Calculated properties

Compound & Symmetry & Theory & Average volume per atom [Å3/atom] \\
\hline
ordered CdS0.5Te0.5 & P3m1, No. 156 & PBE+D3(BJ) & 29.8 \\
ordered In0.5Ga0.5N & Pmc21, No. 26 & DFT-PBEsol & 13.3 \\